Computed values

Calculations on Ta$_{3}$YN$_{6}$ [P2$_{1}$/m] with HSE06 with spin-orbit coupling where it matters, at 300 K yield a valence-band DOS effective mass m$_{d}$* from HSE06 of 0.61 m₀.

With r2SCAN, we obtain for the (110) surface of Cu3MnS4 [P-43m] a surface formation energy of 0.6 J/m^2.

With r2SCAN, we obtain for Na7GdBe8GaO4(AsO4)7 [C2] a bulk modulus of 66 GPa.

Calculations on Sn$_{3}$Zn$_{4}$Ag$_{4}$O$_{12}$ [R3m] with HSE06 yield an E$_{form}$ of -1.1 eV/atom.

Calculations on TiGe$_{2}$O$_{6}$ [P4$_{2}$/mnm] with HSE06 yield a theoretical minimum direct energy gap of 3.27 eV.

With r2SCAN, we obtain for Ta$_{2}$TiO$_{7}$ [C2/c] a density ρ of 7.58 g/cm^3 and a cohesive energy of 7.19 eV/atom.

Calculations on AlAu$_{4}$O$_{2}$ [R$\bar{3}$m] with r2SCAN yield a volume per atom of 14 Å³ per atom.

Calculations on Ga$_{13}$In$_{14}$As$_{2}$P$_{27}$ [R3] with r2SCANh yield an E$_{form}$ of -0.4 eV/atom.

Calculations on a (01$\bar{1}$)-oriented surface of Zr$_{24}$GeO$_{47}$ [P1] with r2SCAN yield a surface formation energy of 1.3 J/m^2.

With r2SCAN, we obtain for CdGa7Al7PbAs16 [C2] a net magnetic moment μ of 0.0 μ_B/atom.

With r2SCAN+rVV10, against HSE06's band edges, we obtain for the point defect Ca$_\text{La}$ in double perovskite PtMgLa$_{2}$O$_{6}$ a dopant acceptor level above the VBM of 0.57 eV and a depth of the deepest CTL from the closest band edge of 0.57 eV.

Calculations on interstitial H in MgTe [F-43m] with r2SCAN yield an E$_{b}$ of one added H atom of -1.93 eV, a V(host + one H atom) − V(host) of 1.0 Å³ and a H-induced change in net cell magnetic moment (one atom added) of 1 μB.